Calculated properties

When As2 K1 (space group Fd-3m, No. 227) is calculated with MACE-MPA-0 (machine-learned potential), the minimum optical phonon frequency ω_min at the Γ point (imaginary modes negative) is -111.0 cm-1.

When Ir1 Ni1 Ru2 (space group P3m1, No. 156) is calculated with GGA-PBE, the lattice parameter a is 2.707 angstrom, the lattice parameter c is 8.426 angstrom, the calculated density is 14.07 g/cm^3 and the average nearest-neighbor distance is 2.597 angstrom.

When SnH (space group P42/mmc) is calculated with PET-OMAD-S (machine-learned potential) (remark: doubtful: it relaxed to a cell whose proportions differ from the given one's by over 8%; without LO-TO splitting), the maximum zone-center phonon frequency (no LO-TO splitting) is 961 cm-1.

We ran PBE+D3(BJ) on Mo1 Se2 Sn1 Te2 (space group P-6m2, No. 187) and found that its density of electronic states g(E) within roughly 0.2 eV on either side of the Fermi level is 0.308 states/eV per atom.

We ran GGA-PBEsol on O5 Ti1 W1 (space group Pmc21, No. 26) and found that its lattice parameter a is 3.448 angstrom, its lattice constant b is 5.476 angstrom, its lattice parameter c is 11.84 angstrom, its calculated density is 4.631 g/cm^3 and its average nearest-neighbor distance is 1.810 angstrom.

When Eu1 In1 Pt1 (space group Pnma, No. 62) is calculated with PBE+U, the V/N is 24.5 Å³/atom.

We ran r2SCAN+D3(BJ) on Hf1 Pt1 Se2 Te2 (space group P2/m, No. 10) (pressure: 2 GPa) and found that its longest Se–X distance (X = first-shell neighbor) is 2.659 angstrom and its ΔV/V_0 is -6.205 %.

We ran MACE-MPA-0 (machine-learned potential) on InNaO (space group P4/mmm) and found that its Voigt–Reuss–Hill shear modulus is 37.92 GPa, its modulus of elasticity (Hill average) is 94.36 GPa, its maximum zone-centre vibrational frequency of the computational cell is 376.1 cm-1, its ν_VRH is 0.244, its longitudinal sound velocity v_l (polycrystalline) is 4.692 km/s and its shear sound speed (polycrystalline) is 2.730 km/s.